Calculated properties

Formula, Symmetry, Functional, Volume-normalized absorption cross section of a small nanosphere in water (400–700 nm) [μm²/μm³], Volume-normalized absorption cross section of a small nanosphere in water (700–1350 nm) [μm²/μm³]
body-centered tetragonal Rh4ErB4, -, r²SCAN, 14, 5.6
SrCu2Si, Cmcm, r²SCAN, 26, 8.7
AlYLa2O, P4/mmm, r²SCAN, 21, 4.5
AlPdHo, Pnma, r²SCAN, 20, 4.5
Ni2RhBi4, C2/m, r²SCAN, 14, 4.1
AuPd2Sr6, P-31m, r²SCAN, 52, 6.9
ZnAu2Pd9, P4/mmm, r²SCAN, 19, 3.9
Ag2Cu7Ca3, R-3m, r²SCAN, 32, 2.5
KV2TeO8, C2/m, r²SCAN, 3.9, 5.7
Sn2Au2Pd, C2/c, r²SCAN, 14, 3.0
L12 InLa3, Pm-3m, r²SCAN, 18, 3.9
RuNiLaAs2, P4/nmm, r²SCAN, 14, 6.1